delta′-strontium metasilicate, at 600 K
functional: r²SCAN
single-grain lattice thermal conductivity κl (a axis, 100 nm grain): 1.4 W/m·K
intragranular κ_lat along the b axis (grain size 100 nm): 1.2 W/m·K
phonon thermal conductivity in the c direction inside one 100 nm grain: 1.3 W/m·K

Ru3Ti2Sb2 in R3m
functional: r²SCAN
remark: without LO-TO splitting
highest optical phonon frequency at Γ: 271 1/cm